Computed values

| crystal | space group | system | method | remark | ΔE_f [eV/atom] |
|---|---|---|---|---|---|
| titanium diselenide | No. 227 | - | DFT-HSE06 | doubtful: it includes the strain energy of another functional's geometry | -1.26 |
| InSi2 | No. 166 | - | MACE-MPA-0 (machine-learned potential) | - | 0.25 |
| SrAu2GaSn | No. 44 | - | optB88-vdW | - | -0.53 |
| RbTlCuAuI4 | No. 5 | - | DFT-HSE06 | - | -0.77 |
| LiHTe | No. 11 | - | MACE-MPA-0 (machine-learned potential) | doubtful: it relaxed to a cell whose proportions differ from the given one's by over 8% | -0.39 |
| TiRu5 | Cmmm | - | DFT (LDA) | doubtful: it includes the strain energy of another functional's geometry | -0.09 |
| Mn4Fe2Si3Ge3 | Imm2 | - | DFT-HSE06 | doubtful | 0.11 |
| HgMn3S2Te2 | No. 160 | - | DFT-PBEsol | not the ground state | -0.12 |
| Ti2CAs | No. 194 | - | DFT-PBEsol | - | -0.99 |
| Al5P2As2Sb | No. 160 | - | DFT-PBEsol | - | -0.39 |
| InGaAlBP4 | No. 82 | - | DFT-PBEsol | - | -0.28 |
| Pb2HfTiO6 | No. 146 | - | LAK | doubtful: it includes the strain energy of another functional's geometry | -2.77 |
| Lu2TiO5 | No. 15 | - | r2SCAN+rVV10 | - | -3.70 |
| NaAgGa2O4 | No. 166 | superlattice with 1/1 periodicity | DFT-HSE06 | doubtful: it includes the strain energy of another functional's geometry | -1.46 |
| CsAlSeS | Ama2 | - | r2SCAN+D4 | doubtful: it includes the strain energy of another functional's geometry | -1.46 |
| Cd5S2Te3 | Imm2 | - | PET-OMat-S+D3(BJ) (machine-learned potential) | - | -0.46 |